Calculated properties

Q: What does LAK on r2SCAN geometries give for an O atom (neighbours Ga at 1.83 Å (which has 4 O), In at 2.12 Å (5 O), In at 2.15 Å (5 O); 4.0 Å from the defect) at an O vacancy holding one H (charge +1; as H on metal; the missing O was bonded to 3 In; nearest metals In at 2.0 Å, In at 2.1 Å, In at 2.3 Å, Zn at 3.1 Å and In at 3.1 Å) in amorphous InGaZnO4 (remark: such values missed their lab check; a learned potential made the glass)?
A: The quadrupole coupling C_Q of ¹⁷O is 4.99 MHz and the field-gradient asymmetry η is 0.61.